Computed values

formula; case; method; remark; result
an O vacancy with added 2 H near the interface of amorphous SiO2 on amorphous InGaZnO4 (model 2); 6.6 Å into the amorphous InGaZnO4 from interface 1; HISS; "one site in one model; a nearby site is lower; a lower state of another sort isn't counted; a lower structure may be missing; the passivant doesn't stay bonded at the defect; includes a wider rearrangement of the stack; an unsure charge correction; not checked against measurements"; reaction energy for defect passivation using H2 molecules as source or sink of atoms, Fermi level at the middle of the amorphous InGaZnO4 band gap (exothermic negative) -7.49 eV
wurtzite AlN with Y on 33.3% of the cation sites; stress-free, one quasi-random Al32Y16N48 cell; r2SCAN+rVV10; this method missed its lab check; "ion-clamped dielectric constant perpendicular to c 5.18; out-of-plane optical dielectric constant (parallel to c) 5.25"